Simulation summary

crystal	space group	system	theory	remark	specific surface energy [J/m²]	expt.
MgY2Au	P4/mmm	(110) surface, 10.4 Å film	r2SCAN	-	1.1	-
HfTaNb	I4mm	(100) surface, 5.0 Å film	r²SCAN+SOC	doubtful: it includes the strain energy of another functional's geometry	2.1	-
HfNb2Sn	P21/m	(100) face, 12.7 Å film	r²SCAN+SOC	doubtful: it includes the strain energy of another functional's geometry	2.2	-
ZrTi2Nb2N5	I4mm	(110) face, 8.7 Å film	HSEsol	doubtful: it includes the strain energy of another functional's geometry	1.5	-
ZrRuAl	P-62m	(10-10) face, 21.0 Å film	HSE12s	doubtful: it includes the strain energy of another functional's geometry	1.9	-
RuCoPbO6	P312	(11-20) face, 7.6 Å film	PBEsol	doubtful	0.9	-
Mg4Pd5Au	P4/mmm	(110) surface, 4.5 Å film	PBEsol	-	1.2	-
Se	Cmcm	(100) face, 12.4 Å film	HSE06	doubtful: it includes the strain energy of another functional's geometry	0.0	Se (P3121): mean surface energy = 0.291 J/m² (sessile drop)
Pr2BiO2	I4/mmm	(101) face, 11.3 Å film	PBEsol	-	0.9	-
Zn2Sn2GeO8	C2/m	(100) face, 10.4 Å film	MACE-MPA-0 (machine-learned potential)	-	0.3	-
WCr	Imma	(001) face, 4.3 Å film	LDA	doubtful: it includes the strain energy of another functional's geometry	3.3	-
CaCuAl	Pnma	(100) face, 14.0 Å film	PET-OMat-S (machine-learned potential)	-	1.0	-
Ba2SnBi2	Cmc21	(100) surface, 4.7 Å film	PBEsol	-	0.5	-
AuCu2In4	C2/m	(100) face, 7.1 Å film	r²SCAN+SOC	-	0.9	-
scheelite-type SrWO4	-	(101) face, 9.8 Å film	HSE06	-	0.5	-
Ga2Al3P5	R3m	(11-20) face, 5.8 Å film	PBEsol	-	1.0	-
RaWF6	R-3m	(11-20) face, 3.8 Å film	PBEsol	-	0.2	-
SrSnTeO6	P312	(11-20) face, 8.0 Å film	HSE06	-	1.3	-
Ti2InAl	P4/mmm	(110) surface, 8.1 Å film	PBEsol	-	1.6	-
CuSiAsS	R3m	(11-20) surface, 9.4 Å film	PET-OMAD-S (machine-learned potential)	-	0.6	-
Pd3In	P63/mmc	(0001) surface, 11.3 Å film	LDA	doubtful: it includes the strain energy of another functional's geometry	1.7	-
PdCu2Sn2	P-6m2	(11-20) surface, 4.4 Å film	r2SCAN	-	0.7	-
GeS2	Fdd2	(010) face, 15.0 Å film	optPBE-vdW	doubtful: it includes the strain energy of another functional's geometry	0.4	-
NaCaP	F-43m	(110) face, 19.0 Å film	LDA	doubtful: it includes the strain energy of another functional's geometry	0.7	-